Simulation summary

ordered AlSb<sub>0.5</sub>As<sub>0.5</sub> [I-42d], temperature: 300; Boltzmann equation in PET-MAD, on a structure that the potential relaxed and DFT didn't; κ<sub>C</sub>/(κ<sub>P</sub> + κ<sub>C</sub>) at 300 K (phonon BTE, ML potential) 0.80 %; Γ<sub>4ph</sub>/Γ<sub>total</sub> of heat-carrying modes (300 K, BTE, ML potential) 16.5 %; mean free path above which phonons carry half of the heat at 300 K (Boltzmann transport, machine-learned potential) 308.1 nm; a-axis lattice thermal conductivity at 300 K (BTE, machine-learned potential) 32.87 W/m-K; phononic thermal conductivity κ<sub>ph</sub> parallel to the crystallographic b axis at 300 K from the BTE with a machine learning potential (MLP) 32.87 W/m-K; lattice thermal conductivity κ<sub>L</sub> in the c direction at 300 K from the phonon BTE with a machine learning interatomic potential 30.73 W/m-K
PmZnAsO [P4/nmm], temperature: 300; Boltzmann equation in PET-OMat, on a structure that the potential relaxed and DFT didn't; κ<sub>C</sub>/(κ<sub>P</sub> + κ<sub>C</sub>) at 300 K (phonon BTE, ML potential) 2.80 %; Γ<sub>4ph</sub>/Γ<sub>total</sub> of heat-carrying modes (300 K, BTE, ML potential) 7.2 %; mean free path above which phonons carry half of the heat at 300 K (Boltzmann transport, machine-learned potential) 13.9 nm; a-axis lattice thermal conductivity at 300 K (BTE, machine-learned potential) 5.68 W/m-K; phononic thermal conductivity κ<sub>ph</sub> parallel to the crystallographic b axis at 300 K from the BTE with a machine learning potential (MLP) 5.68 W/m-K; lattice thermal conductivity κ<sub>L</sub> in the c direction at 300 K from the phonon BTE with a machine learning interatomic potential 2.28 W/m-K
Ge<sub>2</sub>Te<sub>3</sub> [R-3], temperature: 300; Boltzmann equation in PET-MAD, on a structure that the potential relaxed and DFT didn't; κ<sub>C</sub>/(κ<sub>P</sub> + κ<sub>C</sub>) at 300 K (phonon BTE, ML potential) 7.00 %; Γ<sub>4ph</sub>/Γ<sub>total</sub> of heat-carrying modes (300 K, BTE, ML potential) 14.0 %; mean free path above which phonons carry half of the heat at 300 K (Boltzmann transport, machine-learned potential) 16.6 nm; a-axis lattice thermal conductivity at 300 K (BTE, machine-learned potential) 1.24 W/m-K; phononic thermal conductivity κ<sub>ph</sub> parallel to the crystallographic b axis at 300 K from the BTE with a machine learning potential (MLP) 1.24 W/m-K; lattice thermal conductivity κ<sub>L</sub> in the c direction at 300 K from the phonon BTE with a machine learning interatomic potential 0.30 W/m-K
MgGa<sub>2</sub>SiN<sub>4</sub> [Pmn2<sub>1</sub>], temperature: 300; Boltzmann equation in PET-MAD, on a structure that the potential relaxed and DFT didn't; κ<sub>C</sub>/(κ<sub>P</sub> + κ<sub>C</sub>) at 300 K (phonon BTE, ML potential) 0.23 %; Γ<sub>4ph</sub>/Γ<sub>total</sub> of heat-carrying modes (300 K, BTE, ML potential) 1.9 %; mean free path above which phonons carry half of the heat at 300 K (Boltzmann transport, machine-learned potential) 350.0 nm; a-axis lattice thermal conductivity at 300 K (BTE, machine-learned potential) 77.90 W/m-K; phononic thermal conductivity κ<sub>ph</sub> parallel to the crystallographic b axis at 300 K from the BTE with a machine learning potential (MLP) 69.99 W/m-K; lattice thermal conductivity κ<sub>L</sub> in the c direction at 300 K from the phonon BTE with a machine learning interatomic potential 66.29 W/m-K
CdTi<sub>2</sub>O<sub>5</sub> [Cmcm], temperature: 300; Boltzmann equation in PET-MAD, on a structure that the potential relaxed and DFT didn't; κ<sub>C</sub>/(κ<sub>P</sub> + κ<sub>C</sub>) at 300 K (phonon BTE, ML potential) 29.11 %; Γ<sub>4ph</sub>/Γ<sub>total</sub> of heat-carrying modes (300 K, BTE, ML potential) 12.9 %; mean free path above which phonons carry half of the heat at 300 K (Boltzmann transport, machine-learned potential) 5.0 nm; a-axis lattice thermal conductivity at 300 K (BTE, machine-learned potential) 3.73 W/m-K; phononic thermal conductivity κ<sub>ph</sub> parallel to the crystallographic b axis at 300 K from the BTE with a machine learning potential (MLP) 2.27 W/m-K; lattice thermal conductivity κ<sub>L</sub> in the c direction at 300 K from the phonon BTE with a machine learning interatomic potential 2.52 W/m-K
Cs<sub>2</sub>GeS<sub>3</sub> [C2/m], temperature: 300; Boltzmann equation in PET-MAD, on a structure that the potential relaxed and DFT didn't; κ<sub>C</sub>/(κ<sub>P</sub> + κ<sub>C</sub>) at 300 K (phonon BTE, ML potential) 23.00 %; Γ<sub>4ph</sub>/Γ<sub>total</sub> of heat-carrying modes (300 K, BTE, ML potential) 19.0 %; mean free path above which phonons carry half of the heat at 300 K (Boltzmann transport, machine-learned potential) 7.5 nm; a-axis lattice thermal conductivity at 300 K (BTE, machine-learned potential) 0.45 W/m-K; phononic thermal conductivity κ<sub>ph</sub> parallel to the crystallographic b axis at 300 K from the BTE with a machine learning potential (MLP) 0.62 W/m-K; lattice thermal conductivity κ<sub>L</sub> in the c direction at 300 K from the phonon BTE with a machine learning interatomic potential 0.38 W/m-K
Suzuki-type Na<sub>6</sub>MgCl<sub>8</sub>, temperature: 300; Boltzmann equation in PET-MAD, on a structure that the potential relaxed and DFT didn't; κ<sub>C</sub>/(κ<sub>P</sub> + κ<sub>C</sub>) at 300 K (phonon BTE, ML potential) 29.08 %; Γ<sub>4ph</sub>/Γ<sub>total</sub> of heat-carrying modes (300 K, BTE, ML potential) 12.8 %; mean free path above which phonons carry half of the heat at 300 K (Boltzmann transport, machine-learned potential) 5.4 nm; a-axis lattice thermal conductivity at 300 K (BTE, machine-learned potential) 1.41 W/m-K; phononic thermal conductivity κ<sub>ph</sub> parallel to the crystallographic b axis at 300 K from the BTE with a machine learning potential (MLP) 1.41 W/m-K; lattice thermal conductivity κ<sub>L</sub> in the c direction at 300 K from the phonon BTE with a machine learning interatomic potential 1.41 W/m-K
Y<sub>6</sub>WO<sub>12</sub> [R-3], temperature: 300; Boltzmann equation in PET-MAD, on a structure that the potential relaxed and DFT didn't; κ<sub>C</sub>/(κ<sub>P</sub> + κ<sub>C</sub>) at 300 K (phonon BTE, ML potential) 13.21 %; Γ<sub>4ph</sub>/Γ<sub>total</sub> of heat-carrying modes (300 K, BTE, ML potential) 6.7 %; mean free path above which phonons carry half of the heat at 300 K (Boltzmann transport, machine-learned potential) 24.6 nm; a-axis lattice thermal conductivity at 300 K (BTE, machine-learned potential) 3.77 W/m-K; phononic thermal conductivity κ<sub>ph</sub> parallel to the crystallographic b axis at 300 K from the BTE with a machine learning potential (MLP) 3.77 W/m-K; lattice thermal conductivity κ<sub>L</sub> in the c direction at 300 K from the phonon BTE with a machine learning interatomic potential 5.23 W/m-K
AgAlSnSe4 [I-4], temperature: 300; Boltzmann equation in PET-MAD, on a structure that the potential relaxed and DFT didn't; κ<sub>C</sub>/(κ<sub>P</sub> + κ<sub>C</sub>) at 300 K (phonon BTE, ML potential) 2.42 %; Γ<sub>4ph</sub>/Γ<sub>total</sub> of heat-carrying modes (300 K, BTE, ML potential) 17.2 %; mean free path above which phonons carry half of the heat at 300 K (Boltzmann transport, machine-learned potential) 84.4 nm; a-axis lattice thermal conductivity at 300 K (BTE, machine-learned potential) 2.33 W/m-K; phononic thermal conductivity κ<sub>ph</sub> parallel to the crystallographic b axis at 300 K from the BTE with a machine learning potential (MLP) 2.33 W/m-K; lattice thermal conductivity κ<sub>L</sub> in the c direction at 300 K from the phonon BTE with a machine learning interatomic potential 2.64 W/m-K
BaLuYO<sub>4</sub> [Pnma], temperature: 300; Boltzmann equation in PET-MAD, on a structure that the potential relaxed and DFT didn't; κ<sub>C</sub>/(κ<sub>P</sub> + κ<sub>C</sub>) at 300 K (phonon BTE, ML potential) 8.08 %; Γ<sub>4ph</sub>/Γ<sub>total</sub> of heat-carrying modes (300 K, BTE, ML potential) 4.0 %; mean free path above which phonons carry half of the heat at 300 K (Boltzmann transport, machine-learned potential) 24.7 nm; a-axis lattice thermal conductivity at 300 K (BTE, machine-learned potential) 3.85 W/m-K; phononic thermal conductivity κ<sub>ph</sub> parallel to the crystallographic b axis at 300 K from the BTE with a machine learning potential (MLP) 8.83 W/m-K; lattice thermal conductivity κ<sub>L</sub> in the c direction at 300 K from the phonon BTE with a machine learning interatomic potential 3.37 W/m-K
CaBi<sub>2</sub>Se<sub>4</sub> [R-3m], temperature: 300; Boltzmann equation in PET-MAD, on a structure that the potential relaxed and DFT didn't; κ<sub>C</sub>/(κ<sub>P</sub> + κ<sub>C</sub>) at 300 K (phonon BTE, ML potential) 10.41 %; Γ<sub>4ph</sub>/Γ<sub>total</sub> of heat-carrying modes (300 K, BTE, ML potential) 6.7 %; mean free path above which phonons carry half of the heat at 300 K (Boltzmann transport, machine-learned potential) 36.3 nm; a-axis lattice thermal conductivity at 300 K (BTE, machine-learned potential) 3.11 W/m-K; phononic thermal conductivity κ<sub>ph</sub> parallel to the crystallographic b axis at 300 K from the BTE with a machine learning potential (MLP) 3.11 W/m-K; lattice thermal conductivity κ<sub>L</sub> in the c direction at 300 K from the phonon BTE with a machine learning interatomic potential 0.64 W/m-K
Zn<sub>2</sub>SnS<sub>4</sub> [I-4], temperature: 300; Boltzmann equation in PET-MAD, on a structure that the potential relaxed and DFT didn't; κ<sub>C</sub>/(κ<sub>P</sub> + κ<sub>C</sub>) at 300 K (phonon BTE, ML potential) 0.68 %; Γ<sub>4ph</sub>/Γ<sub>total</sub> of heat-carrying modes (300 K, BTE, ML potential) 7.7 %; mean free path above which phonons carry half of the heat at 300 K (Boltzmann transport, machine-learned potential) 131.5 nm; a-axis lattice thermal conductivity at 300 K (BTE, machine-learned potential) 9.50 W/m-K; phononic thermal conductivity κ<sub>ph</sub> parallel to the crystallographic b axis at 300 K from the BTE with a machine learning potential (MLP) 9.50 W/m-K; lattice thermal conductivity κ<sub>L</sub> in the c direction at 300 K from the phonon BTE with a machine learning interatomic potential 9.85 W/m-K